Simulation summary

| Compound | Symmetry | Case | Theory | Remark | Result |
|---|---|---|---|---|---|
| gas-phase dissociation RuCpMe → RuMe + Cp | - | - | ωB97M-V//ωB97X-D3(BJ) | not checked against measurements; unsure, as CCSD(T) disagrees | bond dissociation energy at 0 K 3.86 eV |
| rhombohedral YOF | R-3m | Si on Y's site | r²SCAN with HSE06 band edges | a charge may not be stable; the host's gap may be too narrow; this method missed its lab check | transition level above valence band (+1/-1) 5.40 eV; transition level below conduction band (+1/-1) 1.24 eV |
| AlN | - | Ni replacing Al (Ni_Al), in its lowest form at each charge | HSE06 | not checked against measurements | lowest principal value of the elastic dipole (positive if it expands the crystal) (charge 0) 1.7 eV; middle principal value of the elastic dipole (positive if it expands the crystal) (charge 0) 1.7 eV; highest principal value of the elastic dipole (positive if it expands the crystal) (charge 0) 2.0 eV |
| free pair of neutral manganese and krypton atoms | - | lowest electronic state found, spin-unrestricted | scalar-relativistic r²SCAN | - | net number of unpaired spins (0.6 Å apart) 1; net number of unpaired spins (0.7 Å apart) 1; net number of unpaired spins (0.8 Å apart) 1; net number of unpaired spins (0.9 Å apart) 1; net number of unpaired spins (1 Å apart) 3; net number of unpaired spins (1.1 Å apart) 3 |